DFT results

| Crystal | Symmetry | Case | Functional | Remark | Result |
|---|---|---|---|---|---|
| K1 Mo2 O8 Tb1 | Pbcn, orthorhombic | - | r2SCAN | - | energy separation between the two highest valence bands 0.00 eV |
| C2 N1 Zr3 | I4/mmm, tetragonal | - | r2SCAN | - | shear modulus μ 184 GPa; modulus of elasticity 441 GPa; Poisson's ratio 0.20; mass per unit volume 6.77 g/cm^3; bulk modulus B 243 GPa; universal anisotropic index 0.02 |
| Fr2 Mg2 Te3 | C2/m, monoclinic | - | r2SCAN+rVV10 | - | effective hole mass parallel to b 0.54 m₀; hole mass 19° off [101] 6.9 m₀; hole mass 11° off [10−1] 12 m₀ |
| C6H12N2O5 | C2/c | - | r2SCAN+rVV10 | - | 2p-projected electron count per N site in the occupied bands 4.2; centre of gravity of the occupied N 2p states with respect to the top of the valence band -4.76 eV |
| beta-Cu2P2O7 | - | - | r2SCAN | - | Pugh's ductility index (B/G) 2.09; speed of longitudinal sound waves 6.42 km/s; shear wave velocity 3.47 km/s; vm 3.87 km/s; θD 517 K; minimal lattice thermal conductivity (k_min) 1.5 W/mK |
| Au2 Co1 Sn6 | P21/c, monoclinic | - | r2SCAN | - | electronic density of states at the Fermi level N(EF) 0.47 per eV per atom |
| Ir1 Zr3 | I-42m, tetragonal | 193Ir nuclear gamma resonance (NGR) spectrum | r2SCAN | - | Ir Mössbauer shift δ (w.r.t. Ir metal) 2.58 mm/s |
| Na3 Ni2 O6 Sn1 | P-1, triclinic | - | r2SCAN+U | - | average Bader volume per Na atom 7.6 Å³; average Bader volume per Ni atom 8.6 Å³; average Bader volume per Sn atom 10.0 Å³; average Bader volume per O atom 13.2 Å³ |
| C8H10N4NiO6 | P21/c | - | HSE06 | - | calculated energy band gap 5.06 eV |
| Sc6RuAl3 | P21/m | - | r2SCAN | - | nearest-neighbour bond length d(Sc–Ru) 2.67 Å; nearest-neighbour bond length d(Sc–Al) 2.85 Å |
| Mg4NiSn | Immm | - | r2SCAN | metallic, and in good metals electrons carry most of the heat | Pugh's ductility index (B/G) 3.01; speed of longitudinal sound waves 4.39 km/s; shear wave velocity 2.11 km/s; vm 2.37 km/s; θD 258 K; minimal lattice thermal conductivity (k_min) 0.64 W/mK |
| Ca2NiRh2 | Immm | - | r2SCAN | - | unscreened plasma frequency 4.56 eV; √⟨v_F²⟩ 5.44 ×10⁵ m/s; ρλ 14.4 ×10⁻¹⁶ Ω m²; min. plasma freq. 1.51 eV; plasma frequency along the direction where it is highest 6.47 eV; ρλ along the most favorable axis 7.18 ×10⁻¹⁶ Ω m² |
| Cr1 Mn1 Se4 | P2/m, monoclinic | - | r2SCAN+rVV10 | - | Mn 3d contribution to N(EF) in states per eV per Mn atom 0.090; Cr 3d contribution to N(EF) in states per eV per Cr atom 0.33; Se 4p contribution to N(EF) in states per eV per Se atom 0.37 |
| Mg1 Zr3 | P4/mmm, tetragonal | - | r2SCAN | - | average Bader volume per Mg atom 10.5 Å³; average Bader volume per Zr atom 27.4 Å³ |
| Nd1 O2 Se1 Sm1 | P3m1, trigonal | - | r2SCAN shifted to the HSE06 gap | - | static index of refraction (electronic only) 2.26; ε_inf 5.09; RI at 589 nm 2.33; birefringence Δn at long wavelengths 0.035; Δn at 589 nm 0.035; Abbe number Vd 22 |
| K2TlYO4 | P2/m | - | r2SCAN + spin-orbit coupling | - | spin splitting of the valence band 0.00 meV; spin-splitting parameter α of the valence band 0.00 eV Å; conduction-band spin splitting Δc 0.00 meV; spin-splitting coefficient α for conduction electrons 0.00 eV Å |
| Ga2 Mg5 Zn12 | C2/m, monoclinic | - | r2SCAN | - | average Bader volume per Mg atom 7.2 Å³; average Bader volume per Zn atom 20.6 Å³; average Bader volume per Ga atom 18.3 Å³ |
| Eu1 F6 Rh1 | Fm-3m, cubic | - | r2SCAN | - | spin splitting between the valence band edges 0.12 eV; E_CBM(opposite spin) − E_CBM 2.40 eV |
| MnFe3B4 | Pmm2 | - | r2SCAN | - | average imaginary part of the interband relative permittivity (800–2500 nm) 30 |
| Mn3 O5 | P-1, triclinic | - | r2SCAN+U | - | shear modulus μ 66.6 GPa; modulus of elasticity 175 GPa; Poisson's ratio 0.32; mass per unit volume 4.91 g/cm^3; bulk modulus B 153 GPa; universal anisotropic index 0.43 |
| Ag1 Ir1 Zn2 | P4/mmm, tetragonal | - | r2SCAN | - | real part of the dielectric function at 633 nm 0.52; imaginary permittivity ε″ at 633 nm 16 |
| Ga1 La1 Si1 Y1 | Amm2, orthorhombic | - | r2SCAN | - | local magnetic moment on La 0.10 μB; local magnetic moment on Y 0.12 μB |
| Pt2InSe3 | P-3m1 | - | r2SCAN | - | DOS(EF) (with SOC) 0.25 per eV per atom |
| BaCoO2 | P3121 | - | r2SCAN+U | - | average QTAIM charge of Ba 1.53 e; average QTAIM charge of Co 1.23 e; average QTAIM charge of O -1.38 e |